Simulation summary

DFT (r2SCAN) predicts that Al on Ga's site with added H near the interface of amorphous Al2O3 on β-Ga2O3(-201) (7.0 Å from interface 1 on the β-Ga2O3 side) (remark: one site in one model; its depth differs with its charge; not checked against measurements) has a binding energy (positive if bound) relative to interstitial H 4.3 Å into the β-Ga2O3 (Fermi level at the VBM of β-Ga2O3) of 0.01 eV, a binding energy (positive if bound) relative to interstitial H 4.3 Å into the β-Ga2O3 (Fermi level at mid-gap of β-Ga2O3) of 0.01 eV and a binding energy (positive if bound) relative to interstitial H 4.3 Å into the β-Ga2O3 (Fermi level at the CBM of β-Ga2O3) of 0.01 eV.